orthorhombic Sc-Pd-Zn compound Sc₂PdZn (Immm, no. 71); r2SCAN+SOC; density of states N(E) averaged over approximately EF ± 0.4 eV: 0.629 states/eV per atom
Sn2Se2S (Pm); HSE06; density of states N(E) averaged over approximately EF ± 0.4 eV: 0.302 states/eV per atom
trigonal Zr-Ta-Rh compound ZrTa₂Rh₉ (P3̄m1, no. 164), uniaxial strain ε = +1% along [112̄0]; vdW-DF3-opt2; density of states N(E) averaged over approximately EF ± 0.4 eV: 0.706 states/eV per atom
cubic manganese zinc oxide MnZn₃O₄ (P4̄3m, no. 215); PBEsol+SOC; density of states N(E) averaged over approximately EF ± 0.4 eV: 0.302 states/eV per atom; largest atomic spin magnetic moment: 4.298 μ_B; largest absolute orbital contribution to an atom's magnetic moment: 0.002 μ_B
tetragonal titanium niobium carbide TiNbC (I4₁md, no. 109); r2SCAN+SOC; density of states N(E) averaged over approximately EF ± 0.4 eV: 0.632 states/eV per atom
tetragonal Nb-V-Pt-Zn compound NbVPt₃Zn (I4/mmm, no. 139); HSE06; density of states N(E) averaged over approximately EF ± 0.4 eV: 0.359 states/eV per atom; enthalpy of mixing ΔH_mix from the P4/mmm end members V₂Pt₃Zn and Nb₂Pt₃Zn: -6.198 meV/atom
Ta3NbS8 (R-3m); rVV10; density of states N(E) averaged over approximately EF ± 0.4 eV: 0.495 states/eV per atom; isotropic shear modulus μ (Hill approximation): 21.91 GPa; VRH-averaged elastic modulus E: 56.75 GPa; elastic stiffness constant C11: 147.3 GPa; elastic stiffness constant C12: 36.47 GPa; elastic stiffness constant C13: 13.35 GPa
monoclinic Ni-Ag-Cu-Al compound NiAgCu₃Al₂ (Cm, no. 8); WC; density of states N(E) averaged over approximately EF ± 0.4 eV: 0.318 states/eV per atom